Computed values

Formula, Symmetry, Case, Method, Result
In4Se3S2, C2/m, "(100) surface, ending in half a plane of Se over In", r²SCAN+rVV10, perpendicular relaxation of the outermost selenium atoms away from the slab's central plane -0.13 angstrom
V3Ba5O12F, #176, "(0001)-oriented surface, top layer half a plane of Ba, then 3 O", r2SCAN, perpendicular relaxation of the outermost barium atoms away from the slab's central plane -0.23 angstrom
CuCd2P2O8, #2, "(100)-oriented surface, top layer half a plane of Cu, then O", r2SCAN, perpendicular relaxation of the outermost copper atoms away from the slab's central plane -0.92 angstrom
Ag3Hf2F14, P-1, "(110) surface, ending in F over Ag", r2SCAN, perpendicular relaxation of the outermost fluorine atoms away from the slab's central plane 0.05 angstrom
antiperovskite CuMn3N, #221, "(110)-oriented surface, top layer half a plane of Mn, then MnCuN", r2SCAN, perpendicular relaxation of the outermost manganese atoms away from the slab's central plane -0.36 angstrom
BaSbSe2F, #2, "(011)-oriented surface, top layer Ba, then Se", r²SCAN+rVV10, perpendicular relaxation of the outermost barium atoms away from the slab's central plane -0.32 angstrom
HfSc5N4, #12, "(100)-oriented surface, top layer Sc2N, then ScHfN2", r2SCAN, perpendicular relaxation of the outermost scandium atoms away from the slab's central plane -0.05 angstrom; perpendicular relaxation of the outermost nitrogen atoms away from the slab's central plane -0.01 angstrom
Sc(NH3)Br3, P-1, "(101) surface, ending in H over H and Br", r²SCAN+rVV10, perpendicular relaxation of the outermost hydrogen atoms away from the slab's central plane -0.01 angstrom
Nb3SiC, #63, "(100)-oriented surface, top layer Nb3SiC, then Nb3SiC", r2SCAN, perpendicular relaxation of the outermost niobium atoms away from the slab's central plane -0.13 angstrom; perpendicular relaxation of the outermost silicon atoms away from the slab's central plane 0.17 angstrom; perpendicular relaxation of the outermost carbon atoms away from the slab's central plane -0.17 angstrom
Fe7Al2, P-3m1, "(11-20) surface, ending in Fe7Al2 over Fe7Al2", r2SCAN, perpendicular relaxation of the outermost aluminum atoms away from the slab's central plane 0.05 angstrom
CuNb13O33, C2/m, "(100) surface, ending in half a plane of O over Nb, O, half a plane of O, NbO, O, half a plane of O and NbO2", r2SCAN, perpendicular relaxation of the outermost oxygen atoms away from the slab's central plane 0.13 angstrom
ZrGeSb, #129, "(100)-oriented surface, top layer ZrGeSb, then ZrGeSb", r2SCAN, perpendicular relaxation of the outermost zirconium atoms away from the slab's central plane -0.10 angstrom; perpendicular relaxation of the outermost germanium atoms away from the slab's central plane -0.07 angstrom; perpendicular relaxation of the outermost antimony atoms away from the slab's central plane 0.06 angstrom
MnLaSbO, #129, "(101)-oriented surface, top layer La, then MnO", r2SCAN, perpendicular relaxation of the outermost lanthanum atoms away from the slab's central plane -0.31 angstrom
UIn3, Pm-3m, "(111) surface, ending in UIn3 over UIn3", r2SCAN, perpendicular relaxation of the outermost uranium atoms away from the slab's central plane -0.03 angstrom; perpendicular relaxation of the outermost indium atoms away from the slab's central plane 0.16 angstrom
Bi2SnIn2, #12, "(31-1)-oriented surface, top layer Bi2SnIn2, then Bi2SnIn2", r²SCAN+rVV10, perpendicular relaxation of the outermost indium atoms away from the slab's central plane -0.04 angstrom; perpendicular relaxation of the outermost tin atoms away from the slab's central plane -0.18 angstrom
PtAgTeO6, #15, "(110)-oriented surface, top layer PtO (out of PtTeO2), then half a plane of O, half a plane of O, TeO (out of PtTeO2) and O", r2SCAN, perpendicular relaxation of the outermost oxygen atoms away from the slab's central plane -0.18 angstrom; perpendicular relaxation of the outermost platinum atoms away from the slab's central plane -0.29 angstrom